RuSi [Pnma] / hybrid DFT (HSE06) (remark: doubtful: it includes the strain energy of another functional's geometry) / formation enthalpy -0.7 eV atom⁻¹ [experiment: RuSi (phase not stated): formation enthalpy -84.5 kJ/mol (298 K)]
rhombohedral Cu2Ge3S2Se3 [R3m], at 0.5 GPa / mTASK / D(E) averaged from about 0.2 eV below to about 0.2 eV above E_F 0.454 states/eV per atom
trigonal AlAs2Ga5P4 [P3m1] / TASK / reciprocal of the direction-averaged inverse hole effective mass 0.248 m0
Sc3N2 [P-3m1], +0.5% biaxial strain in the (0001) plane / DFT (PBEsol) / D(E) averaged from about 0.2 eV below to about 0.2 eV above E_F 0.307 states/eV per atom / energy difference ΔE with respect to the unstrained lattice 0.780 meV per atom / direction-averaged in-plane stress σ_ip (positive for tension) 1.778 GPa
trigonal AlIn2N3 [P3m1], -1% uniaxial strain along [0001] / N12 / average volume per atom 13 Å³ per atom
orthorhombic BaMgP2Sr [Cmc2_1] / PBE0 / average volume per atom 28 Å³ per atom
tetragonal CaPt2Y [P4/mmm], +1.5% uniaxial strain along [001] / DFT (r2SCAN) / D(E) averaged from about 0.2 eV below to about 0.2 eV above E_F 0.427 states/eV per atom / energy difference ΔE with respect to the unstrained lattice 1.468 meV per atom / applied uniaxial stress (σ > 0 for tension) 1.452 GPa
tetragonal CdHg2Te4Zn [I-4] / hybrid DFT (HSE06) / average volume per atom 34 Å³ per atom
cubic GaGePt [F-43m] / HISS / D(E) averaged from about 0.2 eV below to about 0.2 eV above E_F 0.262 states/eV per atom / Fermi velocity averaged over the Fermi surface 11.79 10⁵ m/s
tetragonal As2Cd2KNa [P4mm] / hybrid DFT (HSE06) / calculated band gap 0.6 eV
CuIn4AlS8 [P-42m] / HISS+SOC (remark: doubtful) / reciprocal of the direction-averaged inverse hole effective mass 1.955 m0
Zr2Cu2GeSiP2 [P-4m2] / DFT (r2SCAN) / average volume per atom 15 Å³ per atom
CaLaCu2As2 [P-3m1] / r2SCAN+rVV10 / calculated band gap 0.0 eV
WNb2C3 [Cm] / DFT (r2SCAN) / D(E) averaged from about 0.2 eV below to about 0.2 eV above E_F 0.596 states/eV per atom / unscreened plasma energy averaged over polarisation directions 4.211 eV / product of resistivity and electron mean free path, averaged over directions 10.68 10⁻¹⁶ Ω m²
hexagonal In3Ni2Zr [P6/mmm] / DFT-LDA / average volume per atom 17 Å³ per atom
8H-silicon carbide, at 2 GPa / hybrid DFT (HSE06) / calculated lowest direct bandgap 3.854 eV [experiment: SiC (3C, F-43m) at ambient pressure: smallest direct gap 6.0 eV (298 K)]
SrCa3Au2Sb2 [P-4m2] / hybrid DFT (HSE06) / calculated density 6.348 g/cm3 / average distance from each atom to its closest neighbor 3.276 Å / cell parameter a 5.397 Å / unit-cell parameter c 7.591 Å / average distance from Sr to its 8 nearest neighbors 3.341 Å / average distance from Ca to its 8 nearest neighbors 3.286 Å
wurtzite CdSe [P63mc] / DFT (PBEsol) (remark: doubtful) / mean κ_lat (T = 300 K) 7.313 W/m·K / basal-plane (⊥ c) lattice thermal conductivity at T = 300 K 6.987 W/m·K / c-axis phonon thermal conductivity κ_ph at T = 300 K 7.963 W/m·K / isotropic average of the lattice thermal conductivity tensor at 300 K in the absence of isotopic disorder 7.499 W/m·K [experiment: thermal conductivity 0.09 W/(cm K) (hexagonal), thermal conductivity 6.2 W/(m K) (hexagonal, point group 6mm, single crystal, in the basal plane, 293 K), thermal conductivity 6.9 W/(m K) (hexagonal, single crystal, along c)]
rhombohedral GeMoO6SiSn [R3] / rVV10 / magnetic moment 0.2 μB/atom
orthorhombic Al6As5Sb [C222] / mBJ (remark: doubtful) / electron effective mass 0.29 m0
cubic Ba2LuO6P [Fm-3m], -0.8% biaxial strain in the (001) plane / optPBE-vdW / energy difference ΔE with respect to the unstrained lattice 1.726 meV per atom / direction-averaged in-plane stress σ_ip (positive for tension) -2.389 GPa
monoclinic Cs3Cu2P2Rb [Pm] / PET-MAD-S 1.6 (machine-learned potential) / bulk elastic modulus 25 GPa
monoclinic Ba4Br3I2P [Cm] / DFT-LDA (remark: doubtful) / reciprocal of the direction-averaged inverse hole effective mass 2.744 m0
orthorhombic GaIn5P4Sb2 [C222], +0.5% uniaxial strain along [010] / DFT-LDA / average volume per atom 27 Å³ per atom